Calculated properties

We ran r2SCAN meta-GGA on RhPdSn6 [C2/m] and found that its heat of formation is -0.20 eV per atom.